Within DFT (PBEsol), a (010) slab of orthorhombic Ni2GaBi intermetallic (space group Pmc21) (12.0 Å thick layer) is found to have a specific surface energy of 0.79 J m⁻². A (10-10) slab of trigonal ZnAl2 intermetallic (space group P-3m1) (9.7 Å thick layer) was studied in DFT (PBEsol), where its specific surface energy equals 1.02 J m⁻². Within DFT (PBE), the (100) orthorhombic CsCNS surface (space group Pnma) (7.9 Å thick layer) is found to have a specific surface energy of 0.11 J m⁻². Within PET-OMAD-S (machine-learned potential), the (11-20) rhombohedral K2HCl surface (space group R-3m) (6.4 Å thick layer) is found to have a specific surface energy of 0.28 J m⁻².